At the rev-vdW-DF2//r2SCAN+rVV10 level, the reaction Ge2H6 → GeH2(GeH3)* + H* (opening one of the surface's Si-Si bonds) on Si(100)-(2×1) with Cl-Si-Si-Cl surface dimers (one Cl per dimer atom) (1.18 nm² cell) (remark: r2SCAN+rVV10 missed its lab check on barriers; a lower path may exist) shows an activation barrier from the adsorbed state of 2.02 eV and a transition-state energy referenced to the reactants at infinite separation of 1.79 eV.